Computed values

## rhombohedral LaAlO3 (R-3c), vanadium (V, which isn't a vacancy) on Al's site, in its lowest form at each charge
DFT (r2SCAN) results
remark: rough, as the host's stress is far from linear; not checked against measurements
pressure coefficient of ε(+2/+1) − EV: 6 meV/GPa
∂(E_CBM − ε(+2/+1))/∂P: -12 meV/GPa